DFT results

compound; system; theory; remark; result
a parallel bilayer of CdI2-type ZnCl2 on H-MoTe2 sliding from AbA BcA to AbA CaB stacking; sites lettered from the bottom, anions in capitals, strained to a common lattice; optB86b-vdW; not checked against measurements; "unit cell length a 3.526 angstrom; change in the electrostatic potential step (top vacuum minus bottom vacuum) 34.7 mV; reversible 2D polarisation P⊥ (half the absolute change in perpendicular dipole moment per unit area) 0.154 pC/m"
4-layer MoS2 with mixed 3R/2H stacking (AbA BcB CbC AcA); sites labeled bottom to top, uppercase for anions and lowercase for cations; DFT (LDA); not checked against measurements; "lattice constant a (taken from the isolated layer and kept fixed) 3.120 angstrom; Δφ (electrostatic potential in vacuum, above minus below) 0.0 mV; vertical 2D polarization (up is positive) 0.000 pC/m"
stack of α-In2Se3 (fourfold side down), α-In2Se3 (fourfold side down) and α-In2Se3 (fourfold side up) (bottom to top) in AbBcA CaAbC BaCcB stacking; sites labeled bottom to top, uppercase for anions and lowercase for cations; optB86b-vdW; not checked against measurements; lattice constant a (taken from the isolated layer and kept fixed) 4.047 angstrom
PtS2 bilayer with antiparallel layers shifting laterally from AbC AcB to AbC BaC stacking order; in-plane lattice strained +2% along both axes, site letters run upward, cations lowercase and anions uppercase; r2SCAN+rVV10; not checked against measurements; "lattice parameter fixed to that of the isolated monolayer at the same strain 3.598 angstrom; change in the electrostatic potential step (top vacuum minus bottom vacuum) -200.6 mV; reversible 2D polarisation P⊥ (half the absolute change in perpendicular dipole moment per unit area) 0.888 pC/m; binding energy per area between adjacent layers 19.92 meV Å⁻²; interlayer sliding barrier 25.12 meV per unit cell; sliding barrier per area ΔE/A 2.241 meV Å⁻²"
5-layer stack of GaSe in AbbA BccB AbbA BccB AbbA stacking; sites labeled bottom to top, uppercase for anions and lowercase for cations; optB86b-vdW; not checked against measurements; "lattice constant a (taken from the isolated layer and kept fixed) 3.773 angstrom; interlayer adhesion energy per interface 18.74 meV Å⁻²; Δφ (electrostatic potential in vacuum, above minus below) 0.0 mV; vertical 2D polarization (up is positive) 0.000 pC/m"
5-layer stack of BN in Ab Ca Bc Ab Ba stacking; sites labeled bottom to top, uppercase for anions and lowercase for cations; r2SCAN+rVV10; -; lattice constant a (taken from the isolated layer and kept fixed) 2.498 angstrom
4-layer-thick WSe2 nanosheet with AbA-CaC-BcB-CbC stacking order; sites labeled bottom to top, uppercase for anions and lowercase for cations; optB86b-vdW; not checked against measurements; "lattice constant a (taken from the isolated layer and kept fixed) 3.297 angstrom; interlayer adhesion energy per interface 25.00 meV Å⁻²; Δφ (electrostatic potential in vacuum, above minus below) 101.2 mV; vertical 2D polarization (up is positive) 0.896 pC/m"
bilayer MoSe2 (0° twist, sliding from AbA BcB to AbA CaC); out-of-plane pressure of 4 GPa, stacking labeled bottom to top, anions in uppercase; DFT (LDA); not checked against measurements; "lattice constant a (taken from the isolated layer and kept fixed) 3.244 angstrom; change in the electrostatic potential step (top vacuum minus bottom vacuum) 229.1 mV; reversible 2D polarisation P⊥ (half the absolute change in perpendicular dipole moment per unit area) 1.014 pC/m; interlayer sliding barrier 49.71 meV per unit cell; sliding barrier per area ΔE/A 5.454 meV Å⁻²; maximum shear stress along the interlayer sliding path 1467 MPa"